First-principles data

When Zn<sub>2</sub>Si [No. 225] is calculated with r2SCAN, the wavenumber of the lowest-lying optical phonon at the Brillouin zone centre (negative if imaginary) is 135.7 cm^-1.
When PbCd<sub>5</sub>S<sub>6</sub> [No. 146] (same cell size and shape as PbCd<sub>5</sub>Se<sub>6</sub>) is calculated with SevenNet-0 (machine-learned potential), the wavenumber of the lowest-lying optical phonon at the Brillouin zone centre (negative if imaginary) is 42.76 cm^-1.